First-principles data

Compound & Space group & Case & Functional & Result \\
\hline
BiLaO₄ & #36 & - & r2SCAN meta-GGA & calculated E_P at the smallest direct gap 0.63 eV \\
MoSr₃O₆ & #1 & - & HSE06 hybrid DFT & calculated direct band gap 3.67 eV \\
BiGeTe₃ & #148 & temperature: 300 & Boltzmann equation in r2SCAN+rVV10 & r2SCAN BTE lattice thermal conductivity at 300 K, averaged over x, y and z 1.91 W/(m·K); smallest eigenvalue of the κ_L tensor at 300 K (r2SCAN-BTE) 0.77 W/(m·K); anisotropy factor κ_lat(max)/κ_lat(min) at T = 300 K from the BTE with the r2SCAN meta-GGA 3.23; mean relative phonon linewidth at 300 K (BTE, r2SCAN) 1.44 %; wave-like tunneling fraction of the lattice thermal conductivity at 300 K from the Boltzmann transport equation with r2SCAN 4.16 % \\
In4Sn & R-3m & - & r2SCAN+rVV10 & formation energy 0.04 eV atom⁻¹ \\
Co₃Mn & #225 & - & G₀W₀@PBEsol & PBEsol+G0W0 quasiparticle lifetime of electrons 2 eV above the Fermi level 3.2 fs; inelastic mean free path λ for electrons at 2 eV from one-shot GW with a PBEsol starting point 0.9 nm; inelastic mean free path λ for electrons at 5 eV from one-shot GW with a PBEsol starting point 1.0 nm; hole lifetime at 2 eV (G0W0 on PBEsol) 2.9 fs; inelastic mean free path λ_h for holes at 2 eV from one-shot GW with a PBEsol starting point 0.5 nm; majority/minority spin ratio of the hot-electron mean free path at 2 eV from one-shot GW on top of PBEsol 28.7 \\
Ru₄Zr₂ScEr & #99 & - & r2SCAN meta-GGA & ρ_calc 9.55 g/cm³; energy relative to competing phases 6 meV atom⁻¹; N(E_F) 0.38 per eV per atom \\
ordered Mg₀.₂Zn₀.₈S & #44 & - & r2SCAN+rVV10 & shear modulus of elasticity 31 GPa; E-modulus 82 GPa \\
SnIn₃O₆ & #148 & - & r2SCAN meta-GGA & phonon-limited resistivity at 300 K along the most conductive direction (r2SCAN) 16.75 micro-ohm cm \\